Computed values

With r²SCAN, we obtain for KInGe (P4/nmm, tetragonal) an interband ε$_2$ at 3 eV of 14 and an interband ε$_2$ at 5 eV of 4.1.
With r²SCAN, we obtain for Zr$_4$GaSnN$_2$ (P-6m2, hexagonal) an interband ε$_2$ at 3 eV of 14 and an interband ε$_2$ at 5 eV of 7.5.